{"formula": "Mn8Pt7Si", "sg": "I4/mmm", "case": "(111) surface", "xc": "DFT (r2SCAN)", "E_vac − EF [eV]": 4.65}
{"formula": "Ni4Y3", "sg": "Cmcm", "case": "(010) surface", "xc": "DFT (r2SCAN)", "E_vac − EF [eV]": 2.53}
{"formula": "Cu2Te3", "sg": "C2/m", "case": "(20-1) surface", "xc": "r2SCAN+rVV10", "E_vac − EF [eV]": 4.79}
{"formula": "Be2SiTa3", "sg": "Fddd", "case": "(011) surface", "xc": "DFT (r2SCAN)", "E_vac − EF [eV]": 4.08}
{"formula": "Y2Zn", "sg": "Pnma", "case": "(013) surface", "xc": "DFT (r2SCAN)", "E_vac − EF [eV]": 3.40}
{"formula": "N2PdRe", "sg": "P63/mmc", "case": "(10-10) surface", "xc": "DFT (r2SCAN)", "E_vac − EF [eV]": 5.26}
{"formula": "BNiV", "sg": "Cmcm", "case": "(111) surface, nonmagnetic calculation", "xc": "DFT (r2SCAN)", "E_vac − EF [eV]": 4.88}
{"formula": "CuNiS4Zn2", "sg": "I-42m", "case": "(102) surface", "xc": "DFT (r2SCAN)", "E_vac − EF [eV]": 5.85}
{"formula": "AlCoGa4Ti", "sg": "P4/mmm", "case": "(113) surface, nonmagnetic calculation", "xc": "r2SCAN+rVV10", "E_vac − EF [eV]": 4.50}
{"formula": "Fe4GaMn", "sg": "P-1", "case": "(01-1) surface", "xc": "DFT (r2SCAN)", "E_vac − EF [eV]": 4.20}
{"formula": "Bi2Hf2NaTa4", "sg": "I4/mmm", "case": "(001) surface", "xc": "DFT (r2SCAN)", "E_vac − EF [eV]": 2.20}
{"formula": "CaGa2Rh3", "sg": "P6/mmm", "case": "(30-31) surface", "xc": "DFT (r2SCAN)", "E_vac − EF [eV]": 4.08}
{"formula": "Ba2Ir", "sg": "P-3m1", "case": "(0001) surface", "xc": "r2SCAN+rVV10", "E_vac − EF [eV]": 2.11}
{"formula": "Ir5Ge3", "sg": "Pbam", "case": "(041) surface", "xc": "DFT (r2SCAN)", "E_vac − EF [eV]": 5.02}
{"formula": "ZnTa3S6", "sg": "P21/m", "case": "(13-1) surface", "xc": "DFT-PBEsol", "E_vac − EF [eV]": 4.65}
{"formula": "Au3CuHf4", "sg": "Pmm2", "case": "(010) surface", "xc": "DFT-PBEsol", "E_vac − EF [eV]": 4.56}